[DFT (PBEsol)] trigonal TlPd2Se3 (space group P-3m1, No. 164), lead at the thallium position, 1 in 6: substitution energy = 0.1 eV
[r2SCAN meta-GGA] monoclinic ordered Sn0.2Ge0.8 (space group Cm, No. 8), aluminum at the tin position (site 1 of 2), 1 in 6: substitution energy = 0.0 eV
[HSE06 hybrid DFT] YZr4N4 (space group I4/m), C substituting for N, 1 in 16: substitution energy = 1.4 eV
[optB88-vdW] Ba5Bi3 (space group P63/mcm), Cs substituting for Ba (14-fold site), 1 in 20 (remark: doubtful: it includes the strain energy of another functional's geometry): substitution energy = 0.6 eV
[DFT (PBEsol)] Pt4PdNi3Ge8 (space group Cm), Co substituting for Ni (site 3 of 3), 1 in 6: substitution energy = 0.0 eV
[r2SCAN meta-GGA] tetragonal Al8Ni (space group I4/mmm, No. 139), gallium at the aluminum position (next to 11 Al and 1 Ni), 1 in 24: substitution energy = 0.2 eV
[TM] ferroelectric LiTaO3 (space group R3c), Ga substituting for Li, 1 in 8 (remark: doubtful: it includes the strain energy of another functional's geometry): substitution energy = 4.6 eV
[DFT (PBEsol)] tetragonal Ag4Y3Mg (space group P4/mmm, No. 123), scandium at the yttrium position (site 3 of 3), 1 in 12: substitution energy = 0.2 eV
[MS0] φ-In2Ag, molybdenum at the indium position, 1 in 16 (remark: doubtful: it includes the strain energy of another functional's geometry): substitution energy = 2.7 eV
[r2SCAN meta-GGA] cubic Cu3AsSe4 (space group P-43m, No. 215), phosphorus at the selenium position, 1 in 16: substitution energy = 0.6 eV
[DFT (PBEsol)] hexagonal Pt2Si3 (space group P6_3/mmc, No. 194), gallium at the silicon position (6-fold site), 1 in 24: substitution energy = -0.5 eV
[PET-OMat-S+D3(BJ) (machine-learned potential)] triclinic antimony trisulfide (space group P-1, No. 2), bromine at the sulfur position (site 1 of 6), 1 in 24 (remark: doubtful: it relaxed to a cell whose proportions differ from the given one's by over 8%): substitution energy = -0.2 eV
[GAM] YSc4In3N8 (space group Pm), P substituting for N (site 5 of 8), 1 in 16 (remark: doubtful: it includes the strain energy of another functional's geometry): substitution energy = 1.6 eV
[optB88-vdW] rhombohedral GeBi2Te4 (space group R-3m, No. 166), phosphorus at the bismuth position, 1 in 8 (remark: doubtful: it includes the strain energy of another functional's geometry): substitution energy = 1.1 eV
[r2SCAN meta-GGA] rhombohedral double perovskite TaBiBa2O6, lithium at the tantalum position, 1 in 4: substitution energy = 8.4 eV
[r2SCAN meta-GGA] trigonal In2Au2Co (space group P3m1, No. 156), lithium at the gold position (11-fold site), 1 in 12 (remark: doubtful: the cells may be in different spin or electronic states, so their differences needn't come from the stated change): substitution energy = -0.7 eV
[DFT-LDA] trigonal PbTa2K3O9 (space group P-3m1, No. 164), barium at the potassium position (site 1 of 2), 1 in 6 (remark: doubtful: it includes the strain energy of another functional's geometry): substitution energy = -4.7 eV
[r2SCAN meta-GGA] trigonal magnesium orthosilicate (space group P-3m1, No. 164), indium at the silicon position, 1 in 6: substitution energy = 7.7 eV
[DFT-LDA] monoclinic B4P2AsSb (space group Cm, No. 8), sulfur at the arsenic position, 1 in 4 (remark: doubtful: it includes the strain energy of another functional's geometry): substitution energy = 0.9 eV
[DFT (PBEsol)] δ′-dititanium nitride, indium at the titanium position, 1 in 20: substitution energy = 3.5 eV
[r2SCAN+D3(BJ)-ATM] ZrPd2Sb (space group P63/mmc), Si substituting for Sb, 1 in 8: substitution energy = -0.2 eV
[vdW-DF3-opt1] A15 Nb3Si (space group Pm-3n), Pd substituting for Nb, 1 in 24 (remark: doubtful: it includes the strain energy of another functional's geometry): substitution energy = -0.7 eV
[DFT (PBEsol)] hexagonal SnCrO2 (space group P6_3/mmc, No. 194), antimony at the tin position, 1 in 8: substitution energy = 0.5 eV
[r2SCAN-L] trigonal Ga3NiSc3Ge2 (space group P31m, No. 157), silicon at the germanium position, 1 in 6 (remark: doubtful: it includes the strain energy of another functional's geometry): substitution energy = 0.1 eV